rev-vdW-DF2 run on pristine Rh(111) slab, band of the Zn-C stretch of CH2 bonded to C and Zn (one mode per cell) at the reacting site after the step ZnEt2 → ZnEt* + Et*, 1.0 nm² cell (remark: not checked against measurements; the product may have lower forms) finished: infrared intensity (per cell, field normal to the surface) = 2.1 km/mol
DFT-PBEsol run on hydroxylated α-cristobalite SiO2(101) (single silanols, 4.9 OH/nm²), band of the O-H stretch of weakly hydrogen-bonded OH bonded to Si (the lower in wavenumber of 2 such; 4 modes per cell) at the reacting site after the step O-MoOCl3* + NH3 → O-MoOCl2(NH2)* + HCl (earlier: MoOCl4 binds at O-H and loses Cl as HCl), 1.6 nm² cell (remark: not checked against measurements; the product may have lower forms; rough, from few k-points) finished: infrared intensity (per cell, summed over both in-plane directions) = 1700 km/mol
r2SCAN+rVV10 run on β-Si3N4(0001) with 6.0 NH2 and 6.0 NH per nm², band of the symmetric N-H stretch of weakly hydrogen-bonded NH2 bonded to Si (4 modes per cell) at the reacting site before the step Ru(chd)(CO)3 → Ru(chd)(CO)2* + CO (chd = 1,3-cyclohexadiene), 1.5 nm² cell (remark: not checked against measurements) finished: infrared intensity (per cell, field normal to the surface) = 0.0 km/mol
HSE06-D3(BJ) run on OH-terminated monoclinic ZrO2(001) (7.5 bridging OH nm⁻²), band of the O-H stretch of hydrogen-bonded OH bonded to two Zr (4 modes per cell), 1.1 nm² cell (remark: not checked against measurements) finished: infrared intensity (per cell, field normal to the surface) = 27 km/mol
DFT-PBEsol run on AlN(10-10) passivated with one NH2 group on every outermost Al and one H atom on every outermost N, band of the bend of NH bonded to three Al (the 2nd highest in wavenumber of 3 such; one mode per cell) at the reacting site after the step N-H* + N-Hf(NH2)3* → (N)2Hf(NH2)2* + NH3 (earlier: HfCl4 binds at N-H and loses Cl as HCl, then NH3 replaces the grafted group's Cl with NH2, releasing HCl (three times)), 0.9 nm² cell (remark: not checked against measurements; the product may have lower forms; rough, from few k-points) finished: infrared intensity (per cell, summed over both in-plane directions) = 300 km/mol
r2SCAN+rVV10 run on pristine W(110) slab, band of the Mo-O stretch of O bonded to Mo and W (mixed with the W-O stretch of O bonded to Mo and W; one mode per cell) at the reacting site after the step MoO2Cl2 → MoO2Cl* + Cl*, 1.1 nm² cell (remark: not checked against measurements; the product may have lower forms) finished: infrared intensity (per cell, field normal to the surface) = 3.9 km/mol
DFT-PBEsol run on amorphous InGaZnO4 with 6.9 OH per nm², band of the O-H stretch of OH bonded to Ga and Mo (one mode per cell) at the reacting site before the step O-MoO2Cl* + H2O → O-MoO2(OH)* + HCl (earlier: MoO2Cl2 binds at O-H and loses Cl as HCl), 1.2 nm² cell (remark: not checked against measurements; one small patch, and a learned potential made the glass) finished: infrared intensity (per cell, field normal to the surface) = 18 km/mol
DFT-PBEsol run on Si(100)-(2×1):H,OH (one of each per dimer, OH at the same end of every dimer in a row), band of the symmetric Mo-O stretch of O bonded to Mo and Si (mixed with the Si-O stretch of O bonded to Mo and Si; one mode per cell) at the reacting site after the step O-H* + O-MoO2Cl* → (O)2MoO2* + HCl (earlier: MoO2Cl2 binds at O-H and loses Cl as HCl), 1.2 nm² cell (remark: not checked against measurements; the product may have lower forms) finished: infrared intensity (per cell, field normal to the surface) = 1.6 km/mol